Calculated properties

Calculations on GaBe2LiSe4 (No. 82) with DD-RSH-CAM with spin-orbit coupling yield a calculated excess of the least direct gap over the band gap by DD-RSH-CAM of 0.00 eV.
Calculations on InMgAgSe3 (No. 8) with DD-RSH-CAM with spin-orbit coupling yield a calculated excess of the least direct gap over the band gap by DD-RSH-CAM of 0.02 eV.
Calculations on LiLaMo6Se6S2 (P1) with DD-RSH-CAM with spin-orbit coupling yield a calculated excess of the least direct gap over the band gap by DD-RSH-CAM of 0.22 eV.
Calculations on rooseveltite (bismuth(III) arsenate) with DD-RSH-CAM with spin-orbit coupling yield a calculated excess of the least direct gap over the band gap by DD-RSH-CAM of 0.08 eV.
With DD-RSH-CAM with spin-orbit coupling, we obtain for Lu3Ba4NaH6O6 (No. 148) a calculated excess of the least direct gap over the band gap by DD-RSH-CAM of 0.04 eV.
Calculations on Cu3PSe2S2 (Pmn21) with DD-RSH-CAM with spin-orbit coupling yield a calculated excess of the least direct gap over the band gap by DD-RSH-CAM of 0.18 eV.
With DD-RSH-CAM with spin-orbit coupling, we obtain for Be4CdTe5 (No. 44) a calculated excess of the least direct gap over the band gap by DD-RSH-CAM of 0.11 eV.
With DD-RSH-CAM with spin-orbit coupling, we obtain for Ga5In3Zn8O20 (No. 160) a calculated excess of the least direct gap over the band gap by DD-RSH-CAM of 0.00 eV.